Simulation summary

tetragonal Rb2ZnF4 (I4/mmm), lattice parameters set to Rb2CdF4 values by HSE06+BSE => lowest direct exciton binding energy 1.950 eV, E_X (lowest bright state) 5.721 eV, refractive index n at 589 nm with electron-hole interaction 1.523
tetragonal RbKMgH4 (I4mm), 10 GPa by HSE06+BSE => lowest direct exciton binding energy 0.506 eV, refractive index n at 589 nm with electron-hole interaction 2.038